crystal & symmetry & theory & remark & highest phonon wavenumber at q = 0 (without LO–TO splitting) [cm-1] \\
\hline
SrCaAu$_{2}$Ga$_{2}$ intermetallic & P$\bar{3}$m1 & SevenNet-0 (machine-learned potential) & without LO-TO splitting & 174 \\